First-principles data

| compound | symmetry | method | result |
|---|---|---|---|
| Ni12AlAs3 | P4/mmm | LDA | near-Fermi-level density of states (DOS, window half-width ≈ 0.4 eV) 0.749 states/eV per atom |
| K$_2$PbSSe | P2$_1$/m, No. 11 | optB88-vdW | orientationally averaged effective hole mass (harmonic average) 0.870 m_e |